- an isolated pair of neutral Re and Ir atoms, lowest electronic state found, classical scattering by the repulsive part of the potential, by centre-of-mass energy: scalar-relativistic ωB97M-V (remark: not checked against measurements) momentum-transfer cross section at 100 eV 5.17 Å², momentum-transfer cross section at 300 eV 3.58 Å², momentum-transfer cross section at 1000 eV 2.19 Å², momentum-transfer cross section at 3000 eV 1.30 Å²